r²SCAN run on CrPd4 (I4/m) (remark: not the ground state) finished: density of states N(E) averaged over approximately EF ± 0.4 eV = 1.097 states/eV per atom, near-EF spin polarization = 53.97 %, Hill shear modulus = 45.60 GPa, Young's modulus E in the Hill approximation = 125.5 GPa, elastic modulus C11 = 219.8 GPa, elastic modulus C12 = 136.1 GPa
r²SCAN run on tetragonal VMnAl2 (P4/mmm), Ni replacing Mn (Ni_Mn), 1 in 8 finished: density of states N(E) averaged over approximately EF ± 0.4 eV = 0.620 states/eV per atom, near-EF spin polarization = -12.56 %, M_tot per cell = 21.44 Bohr magnetons, largest on-site spin moment = 2.868 Bohr magnetons
GGA-PBEsol run on orthorhombic copper thiophosphate (Pmn21), Sn replacing Cu (SnCu) (site 1 of 2), 1 in 12 finished: theoretical max. energy gap near EF = 0.661 eV, theoretical E_LUMO − E_HOMO = 0.000 eV
HISS run on monoclinic LiFeSiO4 (Pc), neutral vacant O site (VO) (site 3 of 4), 28-atom cell (remark: doubtful) finished: theoretical max. energy gap near EF = 2.347 eV